According to r2SCAN+rVV10, the band of the O-H stretch of hydrogen-bonded OH bonded to Si (the lower in wavenumber of 2 such; 2 modes per cell) at the reacting site before the step O-H* + SiMe3(NMe2) → O-SiMe3* + HNMe2 on (0001) surface of α-quartz SiO2 bearing 9.7 geminal silanols per nm² (simulation cell of 1.4 nm²) has a mean length of the stretching bonds of 0.980 Å, a Cartesian force constant between the bond's two atoms (along the bond) of 41.2 eV/Å² and a hydrogen-bond length from H to O of 1.79 Å.